{"formula": "gas-phase reaction B(NiPr2)3 → BH(NiPr2)2 + iPrN=CMe2", "xc": "transition-state theory on ωB97M-V//PBE0-D3(BJ)", "remark": "not checked against measurements", "log10 of the high-pressure rate constant in s⁻¹ (200 °C)": -14.4, "log10 of the high-pressure rate constant in s⁻¹ (300 °C)": -9.4, "log10 of the high-pressure rate constant in s⁻¹ (400 °C)": -5.9}
{"formula": "gas-phase reaction SnH3(NHtBu) → SnH3(NH2) + Me2C=CH2", "xc": "transition-state theory on ωB97M(2)//PBE0-D3(BJ)", "remark": "not checked against measurements", "log10 of the high-pressure rate constant in s⁻¹ (200 °C)": -17.3, "log10 of the high-pressure rate constant in s⁻¹ (300 °C)": -12.0, "log10 of the high-pressure rate constant in s⁻¹ (400 °C)": -8.2}
{"formula": "gas-phase reaction Ti(nPr)Cl3 → TiHCl3 + propene", "xc": "transition-state theory on ωB97M-V//PBE0-D3(BJ)", "remark": "not checked against measurements; the saddle lies below the separated products", "log10 of the high-pressure rate constant in s⁻¹ (200 °C)": -1.0, "log10 of the high-pressure rate constant in s⁻¹ (300 °C)": 1.5, "log10 of the high-pressure rate constant in s⁻¹ (400 °C)": 3.3}
{"formula": "gas-phase reaction Ge(iPr)4 → GeH(iPr)3 + propene", "xc": "transition-state theory on ωB97M(2)//PBE0-D3(BJ)", "remark": "not checked against measurements", "log10 of the high-pressure rate constant in s⁻¹ (200 °C)": -28.7, "log10 of the high-pressure rate constant in s⁻¹ (300 °C)": -21.2, "log10 of the high-pressure rate constant in s⁻¹ (400 °C)": -15.9}
{"formula": "the gas-phase reaction P(NHMe)3 → PH(NHMe)2 + HN=CH2", "xc": "transition-state theory on ωB97M(2)//PBE0-D3(BJ)", "remark": "not checked against measurements", "log10 of the high-pressure rate constant in s⁻¹ (200 °C)": -18.3, "log10 of the high-pressure rate constant in s⁻¹ (300 °C)": -12.8, "log10 of the high-pressure rate constant in s⁻¹ (400 °C)": -8.9}
{"formula": "gas-phase reaction Al(vinyl)3 → AlH(vinyl)2 + C2H2", "xc": "transition-state theory on ωB97M-V//PBE0-D3(BJ)", "remark": "not checked against measurements", "log10 of the high-pressure rate constant in s⁻¹ (200 °C)": -8.4, "log10 of the high-pressure rate constant in s⁻¹ (300 °C)": -4.4, "log10 of the high-pressure rate constant in s⁻¹ (400 °C)": -1.6}
{"formula": "gas-phase reaction Ge(iBu)Cl3 → GeHCl3 + Me2C=CH2", "xc": "transition-state theory on ωB97M(2)//PBE0-D3(BJ)", "remark": "not checked against measurements", "log10 of the high-pressure rate constant in s⁻¹ (200 °C)": -21.6, "log10 of the high-pressure rate constant in s⁻¹ (300 °C)": -15.6, "log10 of the high-pressure rate constant in s⁻¹ (400 °C)": -11.3}
{"formula": "gas-phase reaction TaF4(NEt2) → TaHF4 + EtN=CHMe", "xc": "transition-state theory on PBE0-D3(BJ)", "remark": "not checked against measurements; the saddle lies below the separated products", "log10 of the high-pressure rate constant in s⁻¹ (200 °C)": -6.3, "log10 of the high-pressure rate constant in s⁻¹ (300 °C)": -2.9, "log10 of the high-pressure rate constant in s⁻¹ (400 °C)": -0.4}
{"formula": "gas-phase reaction Ta(vinyl)F4 → TaHF4 + C2H2", "xc": "transition-state theory on ωB97M-V//PBE0-D3(BJ)", "remark": "not checked against measurements", "log10 of the high-pressure rate constant in s⁻¹ (200 °C)": -8.9, "log10 of the high-pressure rate constant in s⁻¹ (300 °C)": -5.0, "log10 of the high-pressure rate constant in s⁻¹ (400 °C)": -2.3}
{"formula": "gas-phase reaction PH2(NMe2) → PH3 + MeN=CH2", "xc": "transition-state theory on ωB97M(2)//PBE0-D3(BJ)", "remark": "not checked against measurements", "log10 of the high-pressure rate constant in s⁻¹ (200 °C)": -23.3, "log10 of the high-pressure rate constant in s⁻¹ (300 °C)": -16.9, "log10 of the high-pressure rate constant in s⁻¹ (400 °C)": -12.4}
{"formula": "gas-phase reaction ZnCl(StBu) → ZnCl(SH) + Me2C=CH2", "xc": "transition-state theory on CCSD(T)//PBE0-D3(BJ)", "remark": "not checked against measurements", "log10 of the high-pressure rate constant in s⁻¹ (200 °C)": -11.5, "log10 of the high-pressure rate constant in s⁻¹ (300 °C)": -7.0, "log10 of the high-pressure rate constant in s⁻¹ (400 °C)": -3.8}
{"formula": "gas-phase reaction SiCl3(NMe2) → SiHCl3 + MeN=CH2", "xc": "transition-state theory on ωB97M(2)//PBE0-D3(BJ)", "remark": "not checked against measurements", "log10 of the high-pressure rate constant in s⁻¹ (200 °C)": -22.9, "log10 of the high-pressure rate constant in s⁻¹ (300 °C)": -16.6, "log10 of the high-pressure rate constant in s⁻¹ (400 °C)": -12.2}
{"formula": "gas-phase reaction Zn(NEtMe)2 → Zn(NHMe)(NEtMe) + C2H4", "xc": "transition-state theory on ωB97M-V//PBE0-D3(BJ)", "remark": "not checked against measurements", "log10 of the high-pressure rate constant in s⁻¹ (200 °C)": -16.4, "log10 of the high-pressure rate constant in s⁻¹ (300 °C)": -11.1, "log10 of the high-pressure rate constant in s⁻¹ (400 °C)": -7.4}
{"formula": "gas-phase reaction TeH(OEt) → TeH2 + MeCHO", "xc": "transition-state theory on ωB97M(2)//PBE0-D3(BJ)", "remark": "not checked against measurements", "log10 of the high-pressure rate constant in s⁻¹ (200 °C)": -15.6, "log10 of the high-pressure rate constant in s⁻¹ (300 °C)": -10.5, "log10 of the high-pressure rate constant in s⁻¹ (400 °C)": -6.9}
{"formula": "gas-phase reaction As(OEt)3 → As(OH)(OEt)2 + C2H4", "xc": "transition-state theory on r²SCAN-D4//PBE0-D3(BJ)", "remark": "not checked against measurements", "log10 of the high-pressure rate constant in s⁻¹ (200 °C)": -12.4, "log10 of the high-pressure rate constant in s⁻¹ (300 °C)": -7.9, "log10 of the high-pressure rate constant in s⁻¹ (400 °C)": -4.7}
{"formula": "gas-phase reaction ZnH(OiPr) → ZnH2 + Me2CO", "xc": "transition-state theory on CCSD(T)//PBE0-D3(BJ)", "remark": "not checked against measurements", "log10 of the high-pressure rate constant in s⁻¹ (200 °C)": -1.6, "log10 of the high-pressure rate constant in s⁻¹ (300 °C)": 1.0, "log10 of the high-pressure rate constant in s⁻¹ (400 °C)": 2.9}